hybrid DFT (HSE06) gives the Y_{Hf}–Hᵢ complex in monoclinic hafnium oxide (space group P2₁/c) (charge -1, spin 1/2, about C1 symmetry, nucleus: Hf with 7 O at 2.07 to 2.25 Å, 3.19 Å from the atom with the most spin) (remark: hardly checked against measurements for such a metal; this charge is never the stable one; the orbital term is left out, and may be large; the isotropic part lacks core polarization) an isotropic hyperfine coupling constant of ¹⁷⁷Hf of -18.6 MHz and a ¹⁷⁷Hf anisotropic hyperfine parameter b (A∥ = a + 2b) of 5.91 MHz.